First-principles data

With r2SCAN meta-GGA, we obtain for F diffusion along the coincidence interface of Cu(111) with N-terminated WC-type TaN(0001) (matched at 4:3 surface cells, rotated by 30°, TaN strained by -0.6% and -0.6%) (remark: this method missed its lab check; an idealized interface) an energy barrier for migration along [-101] of the pair formed by F on a Cu site and a Cu vacancy of 0.49 eV and an energy barrier for migration along [1-21] of the pair formed by F on a Cu site and a Cu vacancy of 0.49 eV.